First-principles data

PBE predicts that Sc-site Mn in BaSc4Si3 in P4/mmm (with 25% manganese) has a density of states within about 0.4 eV of the Fermi level of 0.770 states/eV per atom, a spin polarisation near the Fermi level of -13.41 %, a net spin moment of the cell of 3.155 μB and a largest spin moment on one atom of 3.626 μB.
r2SCAN+rVV10 gives WMo3SeTe7 in P3m1 a lattice constant a of 3.510 Å and a lattice constant c of 28.11 Å.
PBE gives HfTa2Mo2C5 in C2/m a bulk modulus of 297 GPa.
PET-OMat-S (machine-learned potential) predicts that AgBiAsI in R3m has a volume of 29 Å³ per atom.
PBE gives the (0001) surface of BaPb3 in R-3m (d_slab = 5.7 Å) (remark: doubtful: it includes the strain energy of another functional's geometry) a surface energy of 0.3 J/m².
optB86b-vdW gives a (11-20)-oriented film of ZnSiPAs (around 8 Å in thickness, indices relative to the ordered structure's axes) an ionization potential of 5.1 eV.
AM05 predicts that a neutral K antisite on the Cs site in CsKO in F-43m (simulation box of 48 atoms) has a calculated widest gap near the Fermi level of 2.018 eV and a calculated gap between filled and empty levels of 2.018 eV.
PET-MAD-S 1.6+D3(BJ) (machine-learned potential) gives Ga4AlAs5 in I-4 a volume of 22 Å³ per atom.
PBEsol predicts that In3GaSb4 in P-43m has a density of 5.703 g/cm³, a mean distance to the nearest neighbour of 2.726 Å, a lattice constant a of 6.402 Å, a mean distance from In to its 4 nearest neighbours of 2.805 Å and a mean distance from Ga to its 4 nearest neighbours of 2.678 Å.
PBEsol gives the (111) surface of fluorite-type CoSi2 (d_slab = 15.3 Å) a density of states within about 0.2 eV of the Fermi level of 0.463 states/eV per atom.
PBEsol predicts that the neutral O vacancy in alpha-PbO2-type GeO2 in Pbcn (Ge-rich limit, 24-atom supercell) has a formation energy of 1.8 eV.
SevenNet-0 (machine-learned potential) predicts that GaScAl2O6 in R3 has a bulk modulus of 205 GPa.
r2SCAN gives the (001) surface of MoCo2B4 in Immm (6.2 Å film) a work function of 5.1 eV.
PBE+D3(BJ) gives SnSSe in C2/m a mean spacing of the layers of 5.918 Å.
LDA predicts that the (110) surface of HfSnS4 in Imma (10.3 Å film) has an ionization potential of 6.4 eV.
r2SCAN+D3(BJ) predicts that the (110) surface of LaSO in Cmce (d_slab = 13.4 Å) has an ionization potential of 3.7 eV.